Calculated properties

Within DFT (r2SCAN), a random alloy of Cu2Zn0.25Mn0.75SiSe4 (Pmn21) is found to have a mixing energy of 0.4 meV/atom, an interaction parameter of 0.015 eV per shared site, a net spin moment of 0.00 μB/atom, a density of 5.09 g/cm³ and a volume above Vegard's law of -0.1 %.
A chemically disordered alloy of Ga$_{1.917}$Gd$_{0.083}$O$_3$ (C2/m) was studied in DFT (r2SCAN), where its mixing energy equals 17.4 meV/atom, its interaction parameter equals 1.092 eV per shared site, its net spin moment equals 0.12 μB/atom, its density equals 6.02 g/cm³ and its volume above Vegard's law equals 0.8 %.
Within r2SCAN+rVV10, a random alloy of Sn0.875Rh0.125S (Pnma) (remark: The cell didn't keep the structure that is given, since its atoms moved up to 1.4 Å from their sites, so its values are those of a distorted form) is found to have a mixing energy of 60.0 meV/atom, an interaction parameter of 1.097 eV per shared site, a density of 5.19 g/cm³ and a volume above Vegard's law of 1.7 %.
Within DFT (r2SCAN), a chemically disordered alloy of In$_{0.933}$Bi$_{0.067}$N (P6$_3$mc) is found to have a mixing energy of 20.2 meV/atom, an interaction parameter of 0.651 eV per shared site, a density of 7.06 g/cm³ and a volume above Vegard's law of -0.1 %.